When intermetallic Ni2AuSn4 (R-3m) (pressure: 4 GPa) is calculated with r²SCAN, the volumetric strain is -3.543 %.

We ran r²SCAN on Fe4CoNi2 (Fmm2) (+3% biaxial strain in the (001) plane) and found that its mean atomic volume is 11.7 Å3/atom.

We ran TASK on La6SiC2I6 (C2/m) (remark: doubtful) and found that its hole effective mass mh* harmonically averaged over directions is 2.912 m0.

We ran PET-OMat-S (machine-learned potential) on intermetallic AuCu4Ni2 (P-1) (remark: without LO-TO splitting) and found that its top zone-centre optical mode is 229 cm-1.